Computed values

compound  symmetry  system  expt.  functional  calculated band gap [eV]
YBi3S6  No. 11  -  -  HSE06  1.79
GeS2  P42/nmc  -  GeS2 (amorphous): optical gap = 3.07 eV  HSE06+D3  2.35
SnSiO4  P3121  -  -  HSE06  4.87
AgZn2BO4  No. 31  spin-paired calculation  -  r²SCANh  2.14